Calculated properties

DFT (r2SCAN) predicts that Ge on Si's site in ZrSi2 (space group Cmcm) (the lowest of the inequivalent sites) (remark: not checked against measurements) has a Ge impurity formation energy, referenced to bulk Ge and bulk Si of 0.07 eV.

DFT (r2SCAN) gives a substitutional cobalt impurity at the rhodium site (CoRh) in RhSi (space group Pnma) (element-rich limits at μi = μi(pure element) or where a vacancy formation energy reaches zero, other compounds neglected) (remark: not checked against measurements) a dissolution energy of Co from bulk Co (Rh-rich) of 1.02 eV and a dissolution energy of Co from bulk Co (Si-rich) of -0.67 eV.

HSE06 on r²SCAN geometries predicts that a single interstitial Ni atom in a-TiSi2O6 (defect charge +2, EF at mid-gap, mean over cells (lowest-energy site in each)) (remark: not checked against measurements; a learned potential made the glass; the glass settled further in some cells) has a dissolution energy with respect to a free Ni atom of -3.95 eV.

PBEsol on r²SCAN geometries gives a molybdenum interstitial defect (Mo_i) in Ti3SiC2 (space group P6_3/mmc) (remark: not checked against measurements) a solution energy of Mo relative to bulk Mo of 2.27 eV.

optB86b-vdW on r²SCAN geometries predicts that interstitial Au in Ta2C (space group P-3m1) (remark: not checked against measurements) has a solution energy of Au relative to bulk Au of 6.61 eV.

r²SCAN+rVV10 on rescaled r²SCAN geometries gives B at a vacancy trap on the O sublattice of IrO2 (space group P4_2/mnm) (B next to 3 O, host Ir displaced off the lattice sites, including the vacancy's formation, B taken from α-rhombohedral B, removed O referred to the pure element) (remark: not checked against measurements) a solution energy without ZPE correction of 2.52 eV.

RPBE on rescaled r²SCAN geometries gives Cl at a vacancy trap on the N sublattice of TiAlN2 (space group I4_1/amd) (Cl next to 3 Al, 3 Ti and 2 N, vacancy formation included, Cl from HCl releasing H2, removed N referenced to the pure element) (remark: not checked against measurements) a solution energy without ZPE correction of 5.60 eV and an energy of solution corrected for zero-point vibrations using r2SCAN frequencies of 5.62 eV.

r²SCAN+rVV10 on rescaled r²SCAN geometries gives F at a vacancy trap on the C sublattice of Mo2C (space group Pbcn) (F coordination: 4 Mo + 2 C, vacancy E_f included, F ref.: HF with H2 evolved, C ref.: pure element) (remark: not checked against measurements) a solution energy without ZPE correction of 3.39 eV and an energy of solution corrected for zero-point vibrations using r2SCAN frequencies of 3.36 eV.

RPBE on rescaled r²SCAN geometries gives C trapped at a vacancy of Ta in TaN (space group P-62m) (the lowest of the inequivalent Ta sites, C next to 1 N, host N displaced off the lattice sites, including the vacancy's formation, C taken from diamond, removed Ta referred to the pure element) (remark: not checked against measurements; a site further from the vacancy may bind it more) a solution energy without ZPE correction of 5.16 eV.

DD-PBE0 on r²SCAN geometries gives an additional calcium atom in an amorphous SiOCN matrix containing 11% hydrogen (q = 0, ensemble mean over amorphous models, lowest-energy site in each) (remark: not checked against measurements; the glass is a bond-switching model) a dissolution energy with respect to a free Ca atom of -3.16 eV.

DD-PBE0 on r²SCAN geometries gives an extra Y atom in phosphosilicate glass with one P to eight Si (defect charge +3, EF at mid-gap, mean over cells (lowest-energy site in each)) (remark: not checked against measurements; the glass is a bond-switching model) a dissolution energy with respect to a free Y atom of -6.49 eV.

DD-PBE0 on r²SCAN geometries gives an extra Ca atom in borosilicate glass with four B to 15 Si (charge +1, Fermi level at mid-gap, mean over cells' lowest sites) (remark: not checked against measurements; the glass is a bond-switching model; charge or spin leaves the guest in some cells) a dissolution energy with respect to a free Ca atom of -2.64 eV.

DFT (r2SCAN) gives a substitutional chromium impurity at the vanadium site (Cr_V) in V2N (space group P-31m) (element-rich limits at μi = μi(pure element) or where a vacancy formation energy reaches zero, other compounds neglected) (remark: not checked against measurements) a dissolution energy of Cr from bulk Cr (V-rich) of 1.17 eV and a dissolution energy of Cr from bulk Cr (N-rich) of -0.48 eV.

rev-vdW-DF2 on r²SCAN+rVV10 geometries gives one HF molecule in glassy GeSe2 (guest in the most stable position of one cell, its centre 2.66 Å from the nearest atom of the empty glass, nearest guest–host pair H–Se at 2.13 Å) (remark: not checked against measurements; a learned potential made the glass) a dissolution energy (referenced to the free gas, negative if favorable) of -0.34 eV.

r²SCAN+rVV10 on r²SCAN geometries gives an extra In atom in amorphous HfO2 (charge 0, mean over cells' lowest sites) (remark: not checked against measurements; a learned potential made the glass; charge or spin leaves the guest in some cells) a solution energy referenced to bulk In of 2.19 eV and a dissolution energy with respect to a free In atom of -0.46 eV.

DFT (r2SCAN) gives P at a vacancy trap on the Al sublattice of Ni2Al3 (space group P-3m1) (most favorable of the nonequivalent Al sites, P surrounded by 5 Ni and 6 Al, counting the cost of creating the vacancy, P supplied by PH3 with H2 evolution, Al chemical potential from its elemental phase) (remark: not checked against measurements) a solution energy without ZPE correction of 0.49 eV and an E_sol (with ZPE) of 0.29 eV.

DFT (r2SCAN) gives a single interstitial Ir atom in a-Na2Si2O5 (defect charge +1, EF at mid-gap, mean over cells (lowest-energy site in each)) (remark: not checked against measurements; a learned potential made the glass) a solution energy referenced to bulk Ir of 3.51 eV and a dissolution energy with respect to a free Ir atom of -3.59 eV.

DFT (r2SCAN) gives an extra Fe atom in organosilicate glass (SiCOH) whose bridges are one-quarter CH2 (defect charge +1, EF at mid-gap, mean over cells (lowest-energy site in each)) (remark: not checked against measurements; the glass is a bond-switching model) a solution energy referenced to bulk Fe of 3.33 eV and a dissolution energy with respect to a free Fe atom of -1.29 eV.

r²SCAN+rVV10 on rescaled r²SCAN geometries predicts that I at a vacancy trap on the Al sublattice of IrAl (space group Pm-3m) (I coordinated by 8 Ir and 6 Al, vacancy formation energy included, I referenced to I2 gas and removed Al to elemental Al) (remark: not checked against measurements; the real crystal is probably full of vacancies, unlike this ideal one) has a solution energy without ZPE correction of 8.47 eV and an energy of solution corrected for zero-point vibrations using r2SCAN frequencies of 8.49 eV.

optB86b-vdW on r²SCAN geometries gives a substitutional platinum impurity at the silicon site (PtSi) in RuSi (space group Pm-3m) (remark: not checked against measurements) a Pt impurity formation energy, referenced to bulk Pt and bulk Si of 2.19 eV.

PBEsol on rescaled r²SCAN geometries predicts that interstitial P in NiSi (space group Pnma) (most stable site, P taken from P2 gas) (remark: not checked against measurements; the lowest interstitial has a host atom off its site, which may take a high barrier to reach; in the undisturbed crystal it would dissolve less, bind to vacancies much more strongly and perhaps move faster) has a solution energy without ZPE correction of 1.46 eV and an energy of solution corrected for zero-point vibrations using r2SCAN frequencies of 1.50 eV.

PBEsol on r²SCAN geometries predicts that a single interstitial Ag atom in a-ZrSiO4 (defect charge +2, EF at mid-gap, mean over cells (lowest-energy site in each)) (remark: not checked against measurements; a learned potential made the glass) has a solution energy referenced to bulk Ag of 2.68 eV and a dissolution energy with respect to a free Ag atom of -0.40 eV.

DFT (r2SCAN) predicts that a germanium interstitial defect (Ge_i) in Ni3Si (space group Pm-3m) (remark: not checked against measurements; it pushes an atom of Si off its site) has a solution energy of Ge relative to bulk Ge of 3.92 eV.

RPBE on r²SCAN geometries predicts that Bi on Ir's site in IrSi (space group Pnma) (rich limits set by the pure elements or spontaneous vacancies, ignoring other compounds) (remark: not checked against measurements) has a dissolution energy of Bi from bulk Bi (Ir-rich) of 3.96 eV and a dissolution energy of Bi from bulk Bi (Si-rich) of 2.64 eV.

r²SCAN+rVV10 on r²SCAN geometries gives amorphous silicon oxycarbide with 9% C and without H, containing one interstitial Rh atom (defect charge +1, EF at mid-gap, mean over cells (lowest-energy site in each)) (remark: not checked against measurements; the glass is a bond-switching model) a solution energy referenced to bulk Rh of 3.21 eV and a dissolution energy with respect to a free Rh atom of -2.58 eV.

optB86b-vdW on r²SCAN geometries gives a substitutional chromium impurity at the ruthenium site (CrRu) in RuTi (space group Pm-3m) (element-rich limits at μi = μi(pure element) or where a vacancy formation energy reaches zero, other compounds neglected) (remark: not checked against measurements) a dissolution energy of Cr from bulk Cr (Ru-rich) of 1.05 eV and a dissolution energy of Cr from bulk Cr (Ti-rich) of -0.48 eV.

DFT (r2SCAN) gives an extra Rh atom in amorphous SiOₓ with x = 1.5 (defect charge +3, EF at mid-gap, mean over cells (lowest-energy site in each)) (remark: not checked against measurements; the glass is a bond-switching model; the glass settled further in some cells) a solution energy referenced to bulk Rh of 7.00 eV and a dissolution energy with respect to a free Rh atom of 1.60 eV.

r²SCAN+rVV10 on r²SCAN geometries gives a single interstitial W atom in a-Ta3N5 (defect charge +2, EF at mid-gap, mean over cells (lowest-energy site in each)) (remark: not checked against measurements; a learned potential made the glass; charge or spin leaves the guest in some cells; the glass settled further in some cells) a solution energy referenced to bulk W of -2.95 eV and a dissolution energy with respect to a free W atom of -11.31 eV.

RPBE on r²SCAN geometries predicts that a single interstitial In atom in a-Ta50C25N25 (relaxed from the largest voids, site-averaged) (remark: not checked against measurements; a learned potential made the glass) has a solution energy referenced to bulk In of 2.56 eV.

optB86b-vdW on r²SCAN geometries predicts that Mn on N's site in VN (space group P-6m2) (remark: not checked against measurements) has a solution energy of Mn relative to bulk Mn and N2 of 7.07 eV.

rev-vdW-DF2 on r²SCAN+rVV10 geometries predicts that one N2 molecule in BSG (Si30B8O72, B:Si = 4:15) (guest in the most stable position of one cell, its centre 3.21 Å from the nearest atom of the empty glass, nearest guest–host pair N–B at 3.11 Å) (remark: not checked against measurements; the glass is a bond-switching model) has a dissolution energy (referenced to the free gas, negative if favorable) of -0.31 eV.

PBEsol on r²SCAN geometries gives an yttrium interstitial defect (Y_i) in Ta4N5 (space group I4/m) (remark: not checked against measurements) a solution energy of Y relative to bulk Y of -0.29 eV.